First-principles data

Calculations on a Ga dangling bond (backed by two As and one O) with added H near the interface of Al2O3 on Ga-terminated GaAs(001) (0.7 Å into the GaAs from interface 1, the upper cation-terminated (001) face of GaAs against Al2O3) with DFT-r2SCAN (remark: one site in one model; a lower structure may be missing; not checked against measurements) yield a binding energy (positive if bound) relative to interstitial H 8.1 Å into the GaAs (Fermi level at the VBM of GaAs) of 1.06 eV, a binding energy (positive if bound) relative to interstitial H 8.1 Å into the GaAs (Fermi level at mid-gap of GaAs) of 1.91 eV and a binding energy (positive if bound) relative to interstitial H 8.1 Å into the GaAs (Fermi level at the CBM of GaAs) of 2.14 eV.